Computed values

According to r²SCAN, damiaoite (PtIn2) has an unscreened Drude plasma frequency ħω_p of 7.96 eV, a lowest plasmon frequency of 12.91 eV, a −Re(ε)/Im(ε) at a wavelength of 633 nm of 2.2, a solar absorptance of an opaque sample of 24 %, a fraction of daylight transmitted by a 10-nm-thick film of 53 % and a mean interband ε″ (800–2500 nm) of 20. At the r2SCAN+rVV10 level, NbNiSe5 in Cmcm shows an unscreened Drude plasma frequency ħω_p of 3.04 eV, a minimum Drude plasma frequency over polarization directions of 0.77 eV, a lowest plasmon frequency of 20.62 eV, a solar absorptance of an opaque sample of 52 %, a fraction of daylight transmitted by a 10-nm-thick film of 38 % and a width of the hyperbolic region of 0.61 eV. At the r²SCAN level, Pd2Au8In in C2/m shows an unscreened Drude plasma frequency ħω_p of 7.19 eV, a minimum Drude plasma frequency over polarization directions of 6.93 eV, a −Re(ε)/Im(ε) at a wavelength of 633 nm of 0.71, a solar absorptance of an opaque sample of 28 %, a fraction of daylight transmitted by a 10-nm-thick film of 34 % and a width of the hyperbolic region of 0.00 eV. According to r²SCAN, Sr3RhTi2O9 in P4/mmm has an unscreened Drude plasma frequency ħω_p of 2.08 eV, a minimum Drude plasma frequency over polarization directions of 0.03 eV, a lowest plasmon frequency of 0.98 eV, an energy width of the transparent range above the plasmon of 0.48 eV, a solar absorptance of an opaque sample of 77 % and a fraction of daylight transmitted by a 10-nm-thick film of 80 %. According to r²SCAN, Hf2RhSi2 in P4/mbm has an unscreened Drude plasma frequency ħω_p of 2.37 eV, a minimum Drude plasma frequency over polarization directions of 1.66 eV, a lowest plasmon frequency of 19.69 eV, a solar absorptance of an opaque sample of 50 %, a fraction of daylight transmitted by a 10-nm-thick film of 21 % and a width of the hyperbolic region of 0.03 eV. According to r²SCAN, NpC in R-3m has an unscreened Drude plasma frequency ħω_p of 3.50 eV, a lowest plasmon frequency of 16.57 eV, a solar absorptance of an opaque sample of 53 %, a fraction of daylight transmitted by a 10-nm-thick film of 32 %, a width of the hyperbolic region of 0.00 eV and a mean interband ε″ (800–2500 nm) of 20. According to r²SCAN, W6B4C in Pbam has an unscreened Drude plasma frequency ħω_p of 3.33 eV, a minimum Drude plasma frequency over polarization directions of 2.40 eV, a solar absorptance of an opaque sample of 38 %, a fraction of daylight transmitted by a 10-nm-thick film of 14 %, a width of the hyperbolic region of 0.00 eV and a mean interband ε″ (800–2500 nm) of 50. At the r²SCAN level, Ti4Nb3Pt2 in P-3m1 shows an unscreened Drude plasma frequency ħω_p of 3.41 eV, a minimum Drude plasma frequency over polarization directions of 2.94 eV, a lowest plasmon frequency of 13.96 eV, a −Re(ε)/Im(ε) at a wavelength of 633 nm of 0.32, a solar absorptance of an opaque sample of 33 % and a fraction of daylight transmitted by a 10-nm-thick film of 12 %. According to r²SCAN, Ni9GaAl2 in P4/mmm has an unscreened Drude plasma frequency ħω_p of 4.08 eV, a minimum Drude plasma frequency over polarization directions of 3.86 eV, a lowest plasmon frequency of 19.15 eV, a −Re(ε)/Im(ε) at a wavelength of 633 nm of 0.50, a solar absorptance of an opaque sample of 34 % and a fraction of daylight transmitted by a 10-nm-thick film of 19 %. At the r²SCAN level, La2SnGe in P21/m shows an unscreened Drude plasma frequency ħω_p of 2.81 eV, a minimum Drude plasma frequency over polarization directions of 1.38 eV, a lowest plasmon frequency of 12.75 eV, a solar absorptance of an opaque sample of 53 %, a fraction of daylight transmitted by a 10-nm-thick film of 29 % and a width of the hyperbolic region of 0.12 eV. At the r²SCAN level, PdSe in P63/mmc shows an unscreened Drude plasma frequency ħω_p of 4.93 eV, a minimum Drude plasma frequency over polarization directions of 4.27 eV, a lowest plasmon frequency of 10.79 eV, a −Re(ε)/Im(ε) at a wavelength of 633 nm of 1.3, a solar absorptance of an opaque sample of 25 % and a fraction of daylight transmitted by a 10-nm-thick film of 40 %. According to r²SCAN, MoRuP in P-62m has an unscreened Drude plasma frequency ħω_p of 2.26 eV, a minimum Drude plasma frequency over polarization directions of 1.94 eV, a solar absorptance of an opaque sample of 41 %, a fraction of daylight transmitted by a 10-nm-thick film of 15 %, a width of the hyperbolic region of 0.00 eV and a mean interband ε″ (800–2500 nm) of 39.